Calculated properties

Task: estimate the HISS result for interstitial In near the interface of amorphous Al2O3 on amorphous InGa3Zn2O8 (5.7 Å into the amorphous InGa3Zn2O8 from interface 2, bonded to 6 O at charge +3, bonded to 1 In + 3 O at charge +1) (remark: one site in one model; shallow levels aren't counted).
Answer: stable charge with the Fermi level at the VBM of amorphous InGa3Zn2O8 3 e and stable charge with the Fermi level at the CBM of amorphous InGa3Zn2O8 1 e